According to optB88-vdW, ordered CaAs$_{1.75}$P$_{0.25}$ in Cm, monoclinic has an energy of mixing from CaAs2 and CaP2 in the P21/m structure of 5.870 meV/atom.